Within LDA, In<sub>4</sub>AlP<sub>2</sub>As<sub>3</sub> (space group Cm) (remark: doubtful: it includes the strain energy of another functional's geometry) is found to have a ΔE<sub>f</sub> of -0.27 eV/atom.
Within r²SCAN, a neutral Mg vacancy (site 1 of 2) in Mg2Au (space group Pnma) (24-atom cell, Mg-rich) is found to have a defect formation energy of 1.18 eV.
Substitutional Re on the Mg site in magnesium peroxide (space group Pa-3) (1 in 8) was studied in MACE-MPA-0 (machine-learned potential), where its energy of substitution equals 1.68 eV.
Within r2SCAN+rVV10, Sc<sub>25</sub>Cd<sub>2</sub>N<sub>27</sub> (space group R-3m) (far pair) (remark: doubtful: it includes the strain energy of another functional's geometry) is found to have a pair interaction energy (negative = attractive) of 0.007 eV.
Mn substituting for Ga (site 3 of 4) in InGa4N5 (space group Cm) (1 in 12) was studied in r²SCAN, where its a equals 10.75 Å, its lattice constant b equals 3.261 Å, its unit-cell parameter c equals 7.998 Å, its average bond length at the dopant site (4 nearest neighbors) equals 1.983 Å and its ΔV<sub>atom</sub>/V<sub>atom</sub> equals 0.306 %.
MgGaAs (001) (space group C2) (22.5 Å film) was studied in r²SCAN (remark: doubtful: the cells may differ in a second way, such as a distortion that only some of them made, so their differences needn't come from the stated change), where its surface energy γ equals 0.35 J/m2.
K<sub>2</sub>Ag<sub>2</sub>GeSe<sub>4</sub> (010) (space group Fddd) (10.2 Å film) was studied in rSCAN, where its ionization potential equals 5.44 eV.
Within r²SCAN, merenskyite (palladium ditelluride) is found to have an a of 4.067 Å and a unit-cell parameter c of 5.254 Å. As measured, it has a = 4.037, c = 5.126 Å (Cd(OH)2 type, 293 K, X-ray powder diffraction).
Within HSE06, the (110) surface of AgCu5 (space group P4/mmm) (3.7 Å film) (remark: doubtful: it includes the strain energy of another functional's geometry) is found to have a surface energy γ of 1.24 J/m2.
Within GGA-PBEsol, TiMnSb (001) (space group Pnma) (11.7 Å film) is found to have a magnetic moment per atom of 0.81 μ_B/atom.
A neutral Se interstitial in ZrSe2Br2 (space group P-1) (30-atom cell) was studied in DD-r2SCANH, where its calculated maximum gap around the Fermi energy equals 2.312 eV and its calculated energy of the lowest unoccupied state relative to the highest occupied state equals 2.312 eV.
PdNiF<sub>6</sub> (11-20) (space group R-3) (12.3 Å film) was studied in HISS, where its CBM depth below vacuum equals 7.25 eV.
Within MACE-MPA-0 (machine-learned potential), substitutional I on the Cl site in Cs<sub>2</sub>SnCl<sub>4</sub>Br<sub>2</sub> (space group I4/mmm) (1 in 16) is found to have an energy of substitution of 0.91 eV.
Substitutional Ge on the Al site (site 2 of 7) in Al<sub>7</sub>P<sub>3</sub>As<sub>4</sub> (space group R3m) (1 in 21) was studied in PBEsol+D3 (remark: doubtful: it includes the strain energy of another functional's geometry), where its energy of substitution equals 1.70 eV.
LaRhIn<sub>2</sub> (001) (space group Cmcm) (11.9 Å film) was studied in MACE-MPA-0 (machine-learned potential), where its surface energy γ equals 0.96 J/m2.
Within r²SCAN, the (001) surface of TiV3 (space group Cmcm) (8.4 Å film) is found to have a density of states within about 0.2 eV of the Fermi energy of 1.415 states/eV per atom.
Substitutional Ti on the Hf site in Hf<sub>4</sub>ZrN<sub>4</sub> (space group I4/m) (1 in 16) was studied in GGA-PBEsol, where its energy of substitution equals 0.07 eV.
Neutral Ni on the Al site (next to 6 Al, 4 Cu and 4 Ni) in CoNi<sub>2</sub>CuAl<sub>4</sub> (space group P4mm) (32-atom cell, from the pure elements) was studied in PET-OMat-S (machine-learned potential), where its defect formation energy equals 0.54 eV.
ZnInAsSe (space group R3m) was studied in r2SCANh, where its calculated maximum gap around the Fermi energy equals 1.087 eV and its calculated energy of the lowest unoccupied state relative to the highest occupied state equals 1.087 eV.
Within SCAN0, BiSF (space group Pnma) is found to have a calculated maximum gap around the Fermi energy of 3.519 eV and a calculated energy of the lowest unoccupied state relative to the highest occupied state of 3.519 eV.
Fe<sub>2</sub>Ni<sub>7</sub> (0001) (space group P-31m) (18.1 Å film) was studied in WC, where its density of states within about 0.2 eV of the Fermi energy equals 1.054 states/eV per atom, its spin polarisation in the vicinity of the Fermi level equals -68.33 % and its max. atomic spin moment m<sub>s</sub> equals 2.663 Bohr magnetons.
In<sub>5</sub>GaSb<sub>6</sub> (100) (space group C2) (20.5 Å film) was studied in GGA-PBEsol, where its CBM depth below vacuum equals 4.22 eV.
V substituting for Mo in TiMo2AlC2 (space group P63/mmc) (6.25% V) was studied in LDA (remark: doubtful: the average over energy may be far from the value at the Fermi level itself, and can even change the other way), where its density of states within about 0.4 eV of the Fermi energy equals 0.449 states/eV per atom.
Within mBJ, a neutral vacancy on the Se sublattice in Pb<sub>3</sub>SnS<sub>2</sub>Se<sub>2</sub> (space group Cmmm) (32-atom cell) is found to have a calculated maximum gap around the Fermi energy of 0.220 eV and a calculated energy of the lowest unoccupied state relative to the highest occupied state of 0.220 eV.